PBEsol gives Cu1 La2 Ni1 Sb2 [P-6m2, No. 187] a lowest optical phonon frequency at Γ (imaginary shown as negative) of -35.31 cm-1.
r2SCAN gives Ir1 La1 [R-3m, No. 166] a lowest optical phonon frequency at Γ (imaginary shown as negative) of 55.70 cm-1.
rVV10 predicts that Ca3 S4 Sb2 Te2 [R-3m, No. 166] (-1.5% biaxial strain in the (0001) plane) has a lowest optical phonon frequency at Γ (imaginary shown as negative) of 25.21 cm-1.
PET-OMat-S (machine-learned potential) gives MgCdGe2As4 [I-4] (at 3 GPa) a lowest optical phonon frequency at Γ (imaginary shown as negative) of 44.52 cm-1.
LDA predicts that Al5 Mn1 [P-62m, No. 189] (+1% biaxial strain in the (0001) plane) has a lowest optical phonon frequency at Γ (imaginary shown as negative) of 172.1 cm-1.
PET-OMat-S (machine-learned potential) predicts that Zr2RuSi2 [Immm] (-0.5% uniaxial strain along [001]) has a lowest optical phonon frequency at Γ (imaginary shown as negative) of 156.7 cm-1.
PBEsol gives As1 Ga1 In5 P1 Sb4 [Cm, No. 8] (-0.5% uniaxial strain along [100]) a lowest optical phonon frequency at Γ (imaginary shown as negative) of 30.36 cm-1.
PBEsol gives La2 Rb1 Se4 Tl1 [P-6m2, No. 187] (on the lattice of RbY2TlSe4) a lowest optical phonon frequency at Γ (imaginary shown as negative) of 40.93 cm-1, an average ε_∞ of 7.244, a n_avg (long-wavelength limit, mean over directions) of 2.691 and a signed birefringence (n_ε − n_ω) of -0.157.
HSE06+D3 gives Cl4 Hf1 [I-42m, No. 121] a lowest optical phonon frequency at Γ (imaginary shown as negative) of 50.63 cm-1.
PBEsol predicts that Ni1 Pd1 Si2 [P4/mmm, No. 123] (remark: doubtful: it relaxed to a cell whose proportions differ from the given one's by over 8%) has a lowest optical phonon frequency at Γ (imaginary shown as negative) of 81.66 cm-1.
r²SCAN+D3(BJ) gives SnPt2S2Se4 [Cm] a lowest optical phonon frequency at Γ (imaginary shown as negative) of 69.06 cm-1.
GFN1-xTB (tight binding) predicts that B1 N1 [P-6m2, No. 187] (-3% uniaxial strain along [1-100]) has a lowest optical phonon frequency at Γ (imaginary shown as negative) of 10.93 cm-1.
PET-OMat-S (machine-learned potential) predicts that HfCuPd3Zn [R3m] has a lowest optical phonon frequency at Γ (imaginary shown as negative) of -74.16 cm-1.
r2SCAN predicts that BaCaAg2Te2F2 [P4mm] (at 3 GPa) has a lowest optical phonon frequency at Γ (imaginary shown as negative) of 55.44 cm-1, an average ε_∞ of 6.011 and a n_avg (long-wavelength limit, mean over directions) of 2.452.
PBEsol gives Mg3 Se4 Zn1 [R-3m, No. 166] a lowest optical phonon frequency at Γ (imaginary shown as negative) of 52.66 cm-1.
r2SCAN predicts that β-MoSi2 (+5.4% shear strain between [1-100] and [0001]) (remark: doubtful: differences from other cells or methods may come from unequal k-meshes, smearings or other settings) has a lowest optical phonon frequency at Γ (imaginary shown as negative) of 198.1 cm-1.
SevenNet-l3i5 (machine-learned potential) gives La3 Li4 Lu1 O4 [I4mm, No. 107] (remark: doubtful: it relaxed to a cell whose proportions differ from the given one's by over 8%) a lowest optical phonon frequency at Γ (imaginary shown as negative) of -69.41 cm-1.
r2SCAN gives B2 Ge1 Mg1 O6 [R-3, No. 148] a lowest optical phonon frequency at Γ (imaginary shown as negative) of 273.4 cm-1, an average ε_∞ of 3.157, a n_avg (long-wavelength limit, mean over directions) of 1.777 and a signed birefringence (n_ε − n_ω) of -0.124.
r²SCAN+D3(BJ) predicts that O5 Te1 Ti3 [P31m, No. 157] has a lowest optical phonon frequency at Γ (imaginary shown as negative) of 90.20 cm-1.
PET-OMAD-S (machine-learned potential) predicts that Au1 Mo1 Ti2 [Ama2, No. 40] has a lowest optical phonon frequency at Γ (imaginary shown as negative) of 82.58 cm-1.
PBEsol gives Mg2 Pb1 Se4 Zn1 [Pm, No. 6] a lowest optical phonon frequency at Γ (imaginary shown as negative) of 26.56 cm-1, an average ε_∞ of 7.180 and a n_avg (long-wavelength limit, mean over directions) of 2.680.
HSE06 predicts that Ca2 Pb1 [Fm-3m, No. 225] has a lowest optical phonon frequency at Γ (imaginary shown as negative) of 128.6 cm-1.
PET-OMat-S (machine-learned potential) predicts that Ca1 Ge1 Si3 [Fmm2, No. 42] has a lowest optical phonon frequency at Γ (imaginary shown as negative) of 72.70 cm-1.
PBEsol gives Al2 As7 Ga2 In3 [R3m, No. 160] a lowest optical phonon frequency at Γ (imaginary shown as negative) of 28.26 cm-1, a κ_l,avg (300 K) of 13.98 W/m-K, an in-plane (⊥ c) lattice thermal conductivity at 300 K of 16.48 W/m-K, a c-axis component of the lattice thermal conductivity tensor at 300 K of 8.967 W/m-K and an isotropic average of the lattice thermal conductivity tensor at 300 K in the absence of isotopic disorder of 14.03 W/m-K.